{"formula": "Mo₄CrSi₃", "sg": "I4/mcm, tetragonal", "case": "-0.5% biaxial strain in the (100) plane", "xc": "DFT-r2SCAN", "c-axis lattice parameter [angstrom]": 4.749, "mass density [g/cm³]": 7.938, "average distance from each atom to its closest neighbor [angstrom]": 2.480, "shortest Cr nearest-neighbour distance [angstrom]": 2.374, "longest center-to-vertex distance in the Cr coordination polyhedron [angstrom]": 2.461, "lattice strain Δd/d_0 of the (100) planes [%]": 0.393}
{"formula": "ordered In₀.₂Ga₀.₈Sb₀.₄As₀.₆", "sg": "Imm2, orthorhombic", "xc": "DFT-r2SCAN", "formation enthalpy [eV/atom]": -0.32}